Calculated properties

Formula & Symmetry & System & Functional & Remark & Isotropic ¹⁷⁷Hf hyperfine coupling a [MHz] & Axial ¹⁷⁷Hf hyperfine coupling b (A∥ = a + 2b) [MHz] \\
\hline
monoclinic HfO2 & P21/c & W on Hf's site, charge +1, spin 1/2, about C1 symmetry, nucleus: Hf with 7 O at 2.03 to 2.23 Å, 3.92 Å from the atom with the most spin & HSE & hardly checked against measurements for such a metal; the isotropic part lacks core polarization & 5.49 & 0.35 \\